Simulation summary

BAl4N2As3 (I-4m2) / PBEsol / D(E) averaged from about 0.2 eV below to about 0.2 eV above E_F 0.231 states/eV per atom
TaSnSSe3 (P3m1) / LDA (VWN) / D(E) averaged from about 0.2 eV below to about 0.2 eV above E_F 0.559 states/eV per atom
Cu2PS4 (I-42m), (001) biaxial strain, ε = +1.2% / MGGAC / D(E) averaged from about 0.2 eV below to about 0.2 eV above E_F 0.913 states/eV per atom
SrCuO2 (Cmcm), (010) biaxial strain, ε = -3% / LDA (remark: doubtful: a missing or small moment may come from starting with too little spin, or none) / D(E) averaged from about 0.2 eV below to about 0.2 eV above E_F 0.177 states/eV per atom
NiAl (Pmmn) / HSE06 / D(E) averaged from about 0.2 eV below to about 0.2 eV above E_F 0.374 states/eV per atom / mean Fermi velocity ⟨v_F⟩ 6.915 10⁵ m/s
BaSr (Pm-3m) / MS1 / D(E) averaged from about 0.2 eV below to about 0.2 eV above E_F 1.595 states/eV per atom / mean Fermi velocity ⟨v_F⟩ 2.400 10⁵ m/s
AuPd (Pmmn) / AM05 / D(E) averaged from about 0.2 eV below to about 0.2 eV above E_F 0.947 states/eV per atom
Mo4Se3 (R-3m), using the Bi4Se3 cell parameters / optB86b-vdW / D(E) averaged from about 0.2 eV below to about 0.2 eV above E_F 0.582 states/eV per atom / spin polarisation near the Fermi level -20.62 % / largest single-site spin moment (m_max) 2.657 Bohr magnetons
Ru2CuAl (Fm-3m) / r2SCAN+rVV10 / D(E) averaged from about 0.2 eV below to about 0.2 eV above E_F 1.142 states/eV per atom / mean Fermi velocity ⟨v_F⟩ 3.742 10⁵ m/s
Ba2MnZn2As2O2 (I4/mmm), (001) biaxial strain, ε = +1% / r²SCAN / D(E) averaged from about 0.2 eV below to about 0.2 eV above E_F 0.051 states/eV per atom / spin polarisation near the Fermi level 46.52 % / largest single-site spin moment (m_max) 4.203 Bohr magnetons / ΔE vs. the undeformed cell 1.971 meV atom⁻¹ / direction-averaged in-plane stress σ_ip (positive for tension) 1.611 GPa
Ca4Pt2FeNiN2 (I4/mmm), (001) biaxial strain, ε = +1.6% / r2SCAN+rVV10 / D(E) averaged from about 0.2 eV below to about 0.2 eV above E_F 0.247 states/eV per atom / spin polarisation near the Fermi level 58.23 % / largest single-site spin moment (m_max) 2.201 Bohr magnetons
fluorite-type PtIn2, +2.4% biaxial strain in (111), no Poisson relaxation / r²SCAN / D(E) averaged from about 0.2 eV below to about 0.2 eV above E_F 0.380 states/eV per atom / mean Fermi velocity ⟨v_F⟩ 11.45 10⁵ m/s / ΔE vs. the undeformed cell 17.38 meV atom⁻¹ / direction-averaged in-plane stress σ_ip (positive for tension) 4.949 GPa